Calculated properties

Compound, Theory, Remark, Result
Pnma Pt3Ge2(001) on Cmcm FeAl6(001), r2SCAN+rVV10, -, interfacial work of separation 3.36 J m⁻²; shortest nearest-neighbour distance across the interface 2.40 Å; Φ(film) − Φ(substrate) 0.857 eV
"film of Na(110) (Im-3m) on YbSi2(11-21) (P6/mmm), coincidence cell 2", r2SCAN+rVV10, -, interfacial work of separation 1.27 J m⁻²; shortest nearest-neighbour distance across the interface 2.93 Å
"I41/amd Sn(110) on P63/mmc CrSb(10-11), fit 2", r2SCAN+rVV10, -, interfacial work of separation 1.69 J m⁻²; shortest nearest-neighbour distance across the interface 2.75 Å; Φ(film) − Φ(substrate) 0.866 eV
"Pm-3m ScPt3(100) on F-43m CdS(100), fit 2", r2SCAN+rVV10, this method failed a lab check: work of separation, interfacial work of separation 2.55 J m⁻²
"film of In(001) (I4/mmm) on Sc5Si3(0001) (P63/mcm), coincidence cell 3", r2SCAN+rVV10, -, interfacial work of separation 2.14 J m⁻²; shortest nearest-neighbour distance across the interface 2.75 Å; Φ(film) − Φ(substrate) 1.62 eV
film of FeCo(110) (Pm-3m) on SiGe(110) (F-43m), r2SCAN+rVV10, this method failed a lab check: work of separation, interfacial work of separation 3.40 J m⁻²
film of Ba2ZrO4(001) (I4/mmm) on CdAs2(110) (I4122), r2SCAN+rVV10, -, interfacial work of separation 0.843 J m⁻²; shortest nearest-neighbour distance across the interface 2.10 Å; interface dipole Δ -1.74 eV
Zn(0001) on top of LiNbO3(11−20), r2SCAN+rVV10, this method failed a lab check: a work of adhesion's change between two substrates, interfacial work of separation 0.510 J m⁻²; work of adhesion (lesser of the work of separation and twice the metal surface energy) 0.506 J m⁻²; θc 97.1 °
F-43m GaN(111)A on Pmc21 AlInN2(010) [wurtzite (10-10)], r2SCAN+rVV10, -, interfacial work of separation 2.92 J m⁻²; shortest nearest-neighbour distance across the interface 1.95 Å; interface dipole Δ -0.676 eV
film of BiAlO3(11-20) (R3c) on CdP2(100) (Pna21), r2SCAN+rVV10, -, interfacial work of separation 0.962 J m⁻²; shortest nearest-neighbour distance across the interface 2.21 Å; interface dipole Δ 0.227 eV
film of ZrS(001) (P4/nmm) on RbLuSe2(0001) (R-3m), r2SCAN+rVV10, this method failed a lab check: work of separation, interfacial work of separation 0.256 J m⁻²
film of TmAu(110) (Pm-3m) on Ge(110) (Fd-3m), r2SCAN+rVV10, this method failed a lab check: work of separation, interfacial work of separation 2.26 J m⁻²
"film of Ir2P(100) (Fm-3m) on Ru(0001) (P63/mmc), coincidence cell 3", r2SCAN+rVV10, -, interfacial work of separation 5.31 J m⁻²; shortest nearest-neighbour distance across the interface 2.57 Å; Φ(film) − Φ(substrate) 0.163 eV
"film of InSe(0001) (P63/mmc) on SrIn2P2(0001) (P63/mmc), coincidence cell 2", r2SCAN+rVV10, -, interfacial work of separation 0.501 J m⁻²; shortest nearest-neighbour distance across the interface 2.76 Å; interface dipole Δ 0.576 eV
film of Al(111) (Fm-3m) on CaF2(111) (Fm-3m), r2SCAN+rVV10, this method failed a lab check: work of separation, interfacial work of separation 0.350 J m⁻²
film of Mo3Te4(10-11) (R-3) on AlInN2(010) (Pmc21) [wurtzite (10-10)], r2SCAN+rVV10, this method failed a lab check: work of separation, interfacial work of separation 0.855 J m⁻²
film of SnSe2(0001) (P-3m1) on BaTiO3(100) (Amm2), r2SCAN+rVV10, -, interfacial work of separation 0.436 J m⁻²; shortest nearest-neighbour distance across the interface 3.36 Å
film of Cs2TeBr6(100) (Fm-3m) on InGaP2(001) (P-4m2) [zincblende (100)], r2SCAN+rVV10, -, interfacial work of separation 0.255 J m⁻²; shortest nearest-neighbour distance across the interface 2.60 Å; interface dipole Δ -1.51 eV
film of InGaP2(100) (P-4m2) [zincblende (110)] on BAs(110) (F-43m), r2SCAN+rVV10, -, interfacial work of separation 1.26 J m⁻²; shortest nearest-neighbour distance across the interface 1.95 Å; interface dipole Δ 0.0179 eV
film of Re(0001) (P63/mmc) on Li2Se(111) (Fm-3m), r2SCAN+rVV10, this method failed a lab check: work of separation, interfacial work of separation 0.865 J m⁻²
R-3m RbLuS2(0001) on I-42d CuInS2(101), r2SCAN+rVV10, -, interfacial work of separation 0.414 J m⁻²; shortest nearest-neighbour distance across the interface 3.32 Å; interface dipole Δ -3.87 eV
film of BaTe(100) (Fm-3m) on MgTe2(100) (Pa-3), r2SCAN+rVV10, -, interfacial work of separation 0.461 J m⁻²; shortest nearest-neighbour distance across the interface 3.40 Å; interface dipole Δ -1.08 eV
"P4/mmm TiAl(101) on Pnma ThS2(001), fit 2", r2SCAN+rVV10, this method failed a lab check: work of separation, interfacial work of separation 1.71 J m⁻²
film of ThO2(111) (Fm-3m) on SrF2(111) (Fm-3m), r2SCAN+rVV10, -, interfacial work of separation 1.52 J m⁻²; shortest nearest-neighbour distance across the interface 2.48 Å; interface dipole Δ 0.287 eV